First-principles data

HSE06 gives SrSnSeO6 [#149] a B_0 of 107 GPa.
PBEsol gives FeNi5 [P4/mmm] a B_0 of 222 GPa.
PET-OMat-S (machine-learned potential) predicts that Nb8Au [#139] has a B_0 of 175 GPa.
PBEsol predicts that Ag4Ti2SeSTe4 [#8] has a B_0 of 34 GPa.
PET-OMAD-S (machine-learned potential) gives LiCdP [#186] a B_0 of 57 GPa.
PET-MAD-S 1.6 (machine-learned potential) gives AgBiF4 [#141] a B_0 of 82 GPa.
SevenNet-0 (machine-learned potential) gives ZnAg3 [#47] a B_0 of 88 GPa.
PBEsol predicts that Na2PbSe2O8 [#166] has a B_0 of 46 GPa.